## GeSi$_2$ (C2/c), biaxially strained by -2.4% in the (001) plane
PBE results
lattice parameter along the a axis: 11.47 Å
length of lattice vector b: 6.625 Å
c lattice constant: 7.565 Å
density ρ: 3.451 g cm⁻³
mean NN distance: 2.343 Å
minimum first-shell coordination distance d$_{min}$ of Si: 2.320 Å

## HfSi$_2$Ta (Pmmm)
LAK results
cell volume per atom: 16.8 Å3/atom

## Zr2S3Se, sheet
PBEsol results
electron affinity χ: 5.76 eV

## AsIn$_3$Sb$_2$ (Imm2), at 2 gigapascals
PBEsol results
theoretical E$_g$: 0.00 eV

## Fe$_2$Ni$_2$Pd$_3$Pt (Amm2), keeping the Fe$_2$CoPd$_3$Ni$_2$ lattice
PBE results
density of states N(E) averaged over approximately E$_F$ ± 0.2 eV: 0.789 states/eV per atom
spin polarisation near the Fermi level: -60.42 %
maximum spin magnetic moment on a single atom: 3.069 μB

## InMnNiSn (F-43m)
AM05 results
density of states N(E) averaged over approximately E$_F$ ± 0.2 eV: 0.510 states/eV per atom
mean Fermi velocity ⟨v$_F$⟩: 4.086 10⁵ m/s
spin polarisation near the Fermi level: -11.54 %
maximum spin magnetic moment on a single atom: 3.550 μB

## L12 Pd3Au (Pm-3m)
r²SCAN results
cell volume per atom: 15.6 Å3/atom

## 10H-silicon carbide (P3m1), -2.4% [0001] uniaxial strain
PBEsol results
lattice parameter along the a axis: 3.092 Å
c lattice constant: 24.62 Å
density ρ: 3.266 g cm⁻³
mean NN distance: 1.865 Å
minimum first-shell coordination distance d$_{min}$ of C: 1.863 Å
longest C–neighbour distance in the first coordination sphere: 1.884 Å
measured: unstrained SiC (10H, P3m1): a = 3.08, c = 25.18 Å; unstrained SiC (α, P63mc): density 3.2 g/cm³ (ceramic, sintered)